Calculated properties

compound, system, method, remark, "removal energy (at the easiest site found, with any ligands taken from the surface) [eV]"
"Si(111), with one H on each top Si atom", "removal of one surface atom as SiH(g), 1.15 nm² cell", RPBE//r²SCAN+rVV10, not checked against measurements; an upper bound, 5.94